[DFT (r2SCAN)] GaGe3Sr3 (space group C2/m, no. 12), (20-1) face: r²SCAN adsorption energy E_ads of molecularly adsorbed H2O = -0.80 eV
[DFT (r2SCAN)] BiLaTe (space group P4/nmm, no. 129), (001) face: r²SCAN adsorption energy E_ads of molecularly adsorbed H2O = -0.78 eV
[DFT (r2SCAN)] Ge2NiSc3 (space group Pnma, no. 62), (101) face: r²SCAN adsorption energy E_ads of molecularly adsorbed H2O = -1.21 eV
[DFT (r2SCAN)] FeIr2 (space group Immm), (013) surface: r²SCAN adsorption energy E_ads of molecularly adsorbed H2O = -0.60 eV
[DFT (r2SCAN)] N4YZr4 (space group I4/m, no. 87), (310) face: r²SCAN adsorption energy E_ads of molecularly adsorbed H2O = -0.67 eV
[DFT (r2SCAN)] HfNZr (space group P3m1, no. 156), (10-11) face: r²SCAN adsorption energy E_ads of molecularly adsorbed H2O = -0.75 eV
[DFT (r2SCAN)] Co4Zn (space group I4/m, no. 87), (121) face: r²SCAN adsorption energy E_ads of molecularly adsorbed H2O = -0.44 eV
[DFT (r2SCAN)] TlS (thallium monosulfide) (space group R-3m, no. 166), (10-14) face: r²SCAN adsorption energy E_ads of molecularly adsorbed H2O = -0.40 eV
[DFT (r2SCAN)] Mn4N3 (space group I4/mmm, no. 139), (001) face: r²SCAN adsorption energy E_ads of molecularly adsorbed H2O = -0.49 eV
[DFT (r2SCAN)] As3CuGe2 (space group Cc, no. 9), (010) face: r²SCAN adsorption energy E_ads of molecularly adsorbed H2O = -0.66 eV
[DFT (r2SCAN)] MoNZr (space group P4/nmm, no. 129), (001) face: r²SCAN adsorption energy E_ads of molecularly adsorbed H2O = -0.65 eV
[DFT (r2SCAN)] AcAu3Ge (space group I4mm, no. 107), (112) face: r²SCAN adsorption energy E_ads of molecularly adsorbed H2O = -0.96 eV